reaction 2 Ni(CH2CHCH2)Cp(g) + 2 SiH3Cl(g) → Ni2Si(s) + 2 CpH(g) + 2 CH3CHCH2(g) + SiCl2(g) + H2(g) by RPBE//rev-vdW-DF2 (remark: this method missed its lab check, putting depositions too far uphill) => electronic reaction energy -2.46 eV, reaction free energy with each gas at 1 bar (200 °C) -3.77 eV, reaction free energy with each gas at 1 bar (300 °C) -4.08 eV, reaction free energy with each gas at 1 bar (400 °C) -4.38 eV
reaction RhCp(CO)2(g) + 25/4 O2(g) → Rh(s) + 5 CO2(g) + 2 CO(g) + 5/2 H2O(g) by rev-vdW-DF2 (remark: this method missed its lab check, putting depositions too far uphill) => electronic reaction energy -25.05 eV, reaction free energy with each gas at 1 bar (200 °C) -26.28 eV, reaction free energy with each gas at 1 bar (300 °C) -26.56 eV, reaction free energy with each gas at 1 bar (400 °C) -26.83 eV
the reaction 5 Mo((CH3)3CN)2(N(CH3)2)2(g) + Si3H8(g) → Mo5Si3(s) + 10 CH3C(CH2)CH3(g) + 20 HCN(g) + 29 H2(g) by RPBE//rev-vdW-DF2 (remark: this method missed its lab check, putting depositions too far uphill) => electronic reaction energy 32.56 eV, reaction free energy with each gas at 1 bar (200 °C) -10.48 eV, reaction free energy with each gas at 1 bar (300 °C) -17.89 eV, reaction free energy with each gas at 1 bar (400 °C) -25.34 eV
reaction Ni(dmap)2(g) + Al(CH3CH(CH2)CH3)3(g) → NiAl(s) + 2 CH3N(CH3)CH2C(CH3)O(g) + 3 CH3C(CH2)CH3(g) + 5/2 H2(g), dmap: 1-dimethylamino-2-propoxide by r2SCAN+rVV10//rev-vdW-DF2 (remark: this method missed its lab check, putting depositions too far uphill) => electronic reaction energy 2.39 eV, reaction free energy with each gas at 1 bar (200 °C) -2.72 eV, reaction free energy with each gas at 1 bar (300 °C) -3.62 eV, reaction free energy with each gas at 1 bar (400 °C) -4.53 eV
the reaction 49/13 ZrAl3(s) + Zr(N(CH3)2)3Cp(g) → 27/13 Al4C3(s) + 3 AlN(s) + 62/13 ZrC(s) + 23/2 H2(g) by optB88-vdW//rev-vdW-DF2 (remark: this method missed its lab check, putting depositions too far uphill) => electronic reaction energy -11.22 eV, reaction free energy with each gas at 1 bar (200 °C) -18.89 eV, reaction free energy with each gas at 1 bar (300 °C) -19.93 eV, reaction free energy with each gas at 1 bar (400 °C) -21.00 eV
reaction Pt(acac)2(g) + 6 H2O(g) → Pt(s) + 10 CO(g) + 13 H2(g), acac: acetylacetonate by r2SCAN+rVV10//rev-vdW-DF2 (remark: this method missed its lab check, putting depositions too far uphill) => electronic reaction energy 16.96 eV, reaction free energy with each gas at 1 bar (200 °C) 3.50 eV, reaction free energy with each gas at 1 bar (300 °C) 1.33 eV, reaction free energy with each gas at 1 bar (400 °C) -0.85 eV
the reaction [CuI]3(g) → 3 CuI(s) by optB88-vdW//rev-vdW-DF2 (remark: this method missed its lab check, putting depositions too far uphill) => electronic reaction energy -1.81 eV, reaction free energy with each gas at 1 bar (200 °C) -0.91 eV, reaction free energy with each gas at 1 bar (300 °C) -0.73 eV, reaction free energy with each gas at 1 bar (400 °C) -0.56 eV
reaction 11/4 Hf(N(CH3)2)4(g) + 1/2 Si2Cl6(g) → Hf2Si(s) + 3/4 HfCl4(g) + 11 CH3NCH2(g) + 11/2 H2(g) by rev-vdW-DF2 (remark: this method missed its lab check, putting depositions too far uphill) => electronic reaction energy 14.21 eV, reaction free energy with each gas at 1 bar (200 °C) 2.96 eV, reaction free energy with each gas at 1 bar (300 °C) 1.00 eV, reaction free energy with each gas at 1 bar (400 °C) -0.96 eV
reaction 3 Al(C2H5)3(g) + 2 NiCp(NO)(g) → Ni2Al3(s) + 2 CH2CHCHCH2(g) + 6 C2H4(g) + 3 C2H6(g) + 2 CO(g) + 1/2 H2(g) + N2(g) by r2SCAN+rVV10//rev-vdW-DF2 (remark: this method missed its lab check, putting depositions too far uphill) => electronic reaction energy -1.64 eV, reaction free energy with each gas at 1 bar (200 °C) -8.42 eV, reaction free energy with each gas at 1 bar (300 °C) -9.71 eV, reaction free energy with each gas at 1 bar (400 °C) -10.98 eV
reaction NiCp2(g) + 5 AlH3(N(CH3)3)(g) → NiAl3(s) + 2 AlCp(g) + 5 N(CH3)3(g) + 15/2 H2(g) by optB88-vdW//rev-vdW-DF2 (remark: this method missed its lab check, putting depositions too far uphill) => electronic reaction energy -0.29 eV, reaction free energy with each gas at 1 bar (200 °C) -5.52 eV, reaction free energy with each gas at 1 bar (300 °C) -6.54 eV, reaction free energy with each gas at 1 bar (400 °C) -7.56 eV
reaction Ni(EtCp)2(g) → Ni(s) + 2 cyclo[C(CHCH3)CHCHCHCH](g) + H2(g) by optB88-vdW//rev-vdW-DF2 (remark: this method missed its lab check, putting depositions too far uphill) => electronic reaction energy 1.38 eV, reaction free energy with each gas at 1 bar (200 °C) -0.32 eV, reaction free energy with each gas at 1 bar (300 °C) -0.61 eV, reaction free energy with each gas at 1 bar (400 °C) -0.90 eV
reaction HfI4(g) + 2 SiH2I2(g) → HfSi2(s) + 2 H2(g) + 8 I(g) by r2SCAN+rVV10//rev-vdW-DF2 (remark: this method missed its lab check, putting depositions too far uphill) => electronic reaction energy 14.73 eV, reaction free energy with each gas at 1 bar (200 °C) 11.49 eV, reaction free energy with each gas at 1 bar (300 °C) 10.81 eV, reaction free energy with each gas at 1 bar (400 °C) 10.14 eV
reaction WF6(g) + 3 chd(g) → W(s) + 3 C6H6(g) + 6 HF(g), chd: 1,3-cyclohexadiene by RPBE//rev-vdW-DF2 (remark: this method missed its lab check, putting depositions too far uphill) => electronic reaction energy 1.69 eV, reaction free energy with each gas at 1 bar (200 °C) -1.72 eV, reaction free energy with each gas at 1 bar (300 °C) -2.38 eV, reaction free energy with each gas at 1 bar (400 °C) -3.05 eV
reaction Cu(acac)2(g) + SiH(CH3)3(g) → Cu(s) + Si(CH3)3(OC(CH3)(CHC(CH3)(O)))(g) + Hacac(g), Hacac: acetylacetone (enol), acac: acetylacetonate by rev-vdW-DF2 (remark: this method missed its lab check, putting depositions too far uphill) => electronic reaction energy -1.54 eV, reaction free energy with each gas at 1 bar (200 °C) -1.59 eV, reaction free energy with each gas at 1 bar (300 °C) -1.61 eV, reaction free energy with each gas at 1 bar (400 °C) -1.63 eV
the reaction 5 TiCpCl3(g) + 21 SiH3Cl(g) → Ti5Si3(s) + 5 CpH(g) + 18 SiH2Cl2(g) + 11 H2(g) by rev-vdW-DF2 (remark: this method missed its lab check, putting depositions too far uphill) => electronic reaction energy 4.71 eV, reaction free energy with each gas at 1 bar (200 °C) 0.31 eV, reaction free energy with each gas at 1 bar (300 °C) -0.57 eV, reaction free energy with each gas at 1 bar (400 °C) -1.44 eV
the reaction Cu(hfac)(vtms)(g) + 7/2 [AlH(CH3)2]2(g) → CuAl2(s) + Al(hfac)(CH3)2(g) + 4 Al(CH3)3(g) + vtms(g) + 7/2 H2(g), hfac: hexafluoroacetylacetonate, vtms: vinyltrimethylsilane, SiC5H12 by RPBE//rev-vdW-DF2 (remark: this method missed its lab check, putting depositions too far uphill) => electronic reaction energy -0.39 eV, reaction free energy with each gas at 1 bar (200 °C) -4.08 eV, reaction free energy with each gas at 1 bar (300 °C) -4.79 eV, reaction free energy with each gas at 1 bar (400 °C) -5.50 eV
the reaction Mo(PhMe)2(g) + 20/3 (CH3)2NNH2(g) → Mo(s) + 20/3 CH3NCH2(g) + 20/3 HCN(g) + 22/3 CH4(g) by optB88-vdW//rev-vdW-DF2 (remark: this method missed its lab check, putting depositions too far uphill) => electronic reaction energy 3.40 eV, reaction free energy with each gas at 1 bar (200 °C) -8.23 eV, reaction free energy with each gas at 1 bar (300 °C) -10.34 eV, reaction free energy with each gas at 1 bar (400 °C) -12.44 eV
reaction 2 Ru(Me-amd)2(CO)2(g) + 6 SiH3Cl(g) → Ru2Si3(s) + 4 CH3NCCH2(g) + 3 SiCl2(g) + 4 HCN(g) + 4 CO(g) + 15 H2(g), Me-amd: N,N'-dimethylacetamidinate by r2SCAN+rVV10//rev-vdW-DF2 (remark: this method missed its lab check, putting depositions too far uphill) => electronic reaction energy 20.87 eV, reaction free energy with each gas at 1 bar (200 °C) 3.90 eV, reaction free energy with each gas at 1 bar (300 °C) 0.91 eV, reaction free energy with each gas at 1 bar (400 °C) -2.10 eV
reaction 2 Pt(s) + SiH4(g) → Pt2Si(s) + 2 H2(g) by r2SCAN+rVV10//rev-vdW-DF2 (remark: not checked against measurements) => electronic reaction energy -2.43 eV, reaction free energy with each gas at 1 bar (200 °C) -2.93 eV, reaction free energy with each gas at 1 bar (300 °C) -3.02 eV, reaction free energy with each gas at 1 bar (400 °C) -3.12 eV
reaction Ru(acac)2(CO)2(g) + 6 AlH3(N(CH3)3)(g) → RuAl6(s) + 2 CH3CCC(CH3)O(g) + 6 N(CH3)3(g) + 2 CO(g) + 8 H2(g) + 2 H2O(g), acac: acetylacetonate by RPBE//rev-vdW-DF2 (remark: this method missed its lab check, putting depositions too far uphill) => electronic reaction energy 1.29 eV, reaction free energy with each gas at 1 bar (200 °C) -7.85 eV, reaction free energy with each gas at 1 bar (300 °C) -9.63 eV, reaction free energy with each gas at 1 bar (400 °C) -11.42 eV
reaction 3 Mo(C6H6)2(g) + SiHCl3(g) + H2(g) → Mo3Si(s) + 6 C6H6(g) + 3 HCl(g) by optB88-vdW//rev-vdW-DF2 (remark: this method missed its lab check, putting depositions too far uphill) => electronic reaction energy -3.42 eV, reaction free energy with each gas at 1 bar (200 °C) -6.37 eV, reaction free energy with each gas at 1 bar (300 °C) -6.98 eV, reaction free energy with each gas at 1 bar (400 °C) -7.59 eV
reaction Ir(C2H4)2(acac)(g) + N2H4(g) → Ir(s) + 5/2 C2H4(g) + 2 HCN(g) + 2 CO(g) + 7/2 H2(g), acac: acetylacetonate by optB88-vdW//rev-vdW-DF2 (remark: this method missed its lab check, putting depositions too far uphill) => electronic reaction energy 5.12 eV, reaction free energy with each gas at 1 bar (200 °C) -1.63 eV, reaction free energy with each gas at 1 bar (300 °C) -2.80 eV, reaction free energy with each gas at 1 bar (400 °C) -3.96 eV
reaction Ru(acac)2(CO)2(g) + 10/3 O3(g) → Ru(s) + 4 CO2(g) + 8 CO(g) + 7 H2(g), acac: acetylacetonate by RPBE//rev-vdW-DF2 (remark: this method missed its lab check, putting depositions too far uphill) => electronic reaction energy -15.18 eV, reaction free energy with each gas at 1 bar (200 °C) -26.68 eV, reaction free energy with each gas at 1 bar (300 °C) -28.71 eV, reaction free energy with each gas at 1 bar (400 °C) -30.74 eV
the reaction Co(tmeda)Cl2(g) + 3 Al(CH3)3(g) → CoAl(s) + 2 AlCl(g) + 13/2 C2H4(g) + 2 HCN(g) + 15/2 H2(g), tmeda: tetramethylethylenediamine by r2SCAN+rVV10//rev-vdW-DF2 (remark: this method missed its lab check, putting depositions too far uphill) => electronic reaction energy 13.10 eV, reaction free energy with each gas at 1 bar (200 °C) 2.77 eV, reaction free energy with each gas at 1 bar (300 °C) 0.99 eV, reaction free energy with each gas at 1 bar (400 °C) -0.78 eV
reaction TiI4(g) + 3/2 Si2H6(g) → TiSi2(s) + SiI4(g) + 9/2 H2(g) by rev-vdW-DF2 (remark: this method missed its lab check, putting depositions too far uphill) => electronic reaction energy -0.42 eV, reaction free energy with each gas at 1 bar (200 °C) -1.85 eV, reaction free energy with each gas at 1 bar (300 °C) -2.11 eV, reaction free energy with each gas at 1 bar (400 °C) -2.37 eV
the reaction 2 HfSi(s) + SiH2I2(g) → 3/2 HfSi2(s) + 1/2 HfI4(g) + H2(g) by rev-vdW-DF2 (remark: this method missed its lab check, putting depositions too far uphill) => electronic reaction energy -0.69 eV, reaction free energy with each gas at 1 bar (200 °C) -0.93 eV, reaction free energy with each gas at 1 bar (300 °C) -0.97 eV, reaction free energy with each gas at 1 bar (400 °C) -1.02 eV
reaction 2 MoOCl4(g) + 3 N2H4(g) → Mo2N(s) + 5/2 N2(g) + 8 HCl(g) + 2 H2O(g) by r2SCAN+rVV10//rev-vdW-DF2 (remark: this method missed its lab check, putting depositions too far uphill) => electronic reaction energy 0.08 eV, reaction free energy with each gas at 1 bar (200 °C) -5.85 eV, reaction free energy with each gas at 1 bar (300 °C) -6.86 eV, reaction free energy with each gas at 1 bar (400 °C) -7.88 eV
reaction Co(acac)2(g) + 16 N2O(g) → Co(s) + 10 CO2(g) + 7 H2(g) + 16 N2(g), acac: acetylacetonate by RPBE//rev-vdW-DF2 (remark: this method missed its lab check, putting depositions too far uphill) => electronic reaction energy -36.95 eV, reaction free energy with each gas at 1 bar (200 °C) -49.51 eV, reaction free energy with each gas at 1 bar (300 °C) -51.69 eV, reaction free energy with each gas at 1 bar (400 °C) -53.92 eV
the reaction Ti(C6H6)2(g) + (CH3)3CNH2(g) → TiN(s) + 2 C6H6(g) + CH3C(CH2)CH3(g) + 3/2 H2(g) by r2SCAN+rVV10//rev-vdW-DF2 (remark: this method missed its lab check, putting depositions too far uphill) => electronic reaction energy -2.08 eV, reaction free energy with each gas at 1 bar (200 °C) -4.01 eV, reaction free energy with each gas at 1 bar (300 °C) -4.34 eV, reaction free energy with each gas at 1 bar (400 °C) -4.66 eV
reaction Ni(iPr-amd)2(g) + 1/3 Si3H8(g) → NiSi(s) + 2 CH3CH(CH3)NCHCH3(g) + 4/3 CH3CCH(g) + 2 HCN(g) + 11/3 H2(g), iPr-amd: N,N'-diisopropylacetamidinate by rev-vdW-DF2 (remark: this method missed its lab check, putting depositions too far uphill) => electronic reaction energy 5.66 eV, reaction free energy with each gas at 1 bar (200 °C) -0.89 eV, reaction free energy with each gas at 1 bar (300 °C) -2.04 eV, reaction free energy with each gas at 1 bar (400 °C) -3.19 eV
reaction HfCp2Cl2(g) + SiH4(g) → HfSi(s) + 2 CpH(g) + 2 HCl(g) by RPBE//rev-vdW-DF2 (remark: this method missed its lab check, putting depositions too far uphill) => electronic reaction energy 2.96 eV, reaction free energy with each gas at 1 bar (200 °C) 1.56 eV, reaction free energy with each gas at 1 bar (300 °C) 1.27 eV, reaction free energy with each gas at 1 bar (400 °C) 0.98 eV
reaction Sc(Me-amd)3(g) + SiH4(g) → ScSi(s) + 3 C2H4(g) + 6 HCN(g) + 13/2 H2(g), Me-amd: N,N'-dimethylacetamidinate by rev-vdW-DF2 (remark: this method missed its lab check, putting depositions too far uphill) => electronic reaction energy 14.44 eV, reaction free energy with each gas at 1 bar (200 °C) 3.65 eV, reaction free energy with each gas at 1 bar (300 °C) 1.76 eV, reaction free energy with each gas at 1 bar (400 °C) -0.14 eV